Simulation summary

| compound | case | functional | remark | increase in infrared intensity per cell (equivalent single line of the same height) [km/mol] |
|---|---|---|---|---|
| α-cristobalite SiO2(101) with 4.9 single silanols per nm² | gain peak (mostly the bend of OH bonded to Hf and Si) in the infrared difference spectrum (after less before, reacting groups only, field normal to the surface, 20 cm-1 line width) of the step O-HfI3* + H2S → O-HfI2(SH)* + HI (earlier: HfI4 binds at O-H and loses I as HI), 1.6 nm² cell | r²SCAN+rVV10 | not checked against measurements; the product may have lower forms | 170 |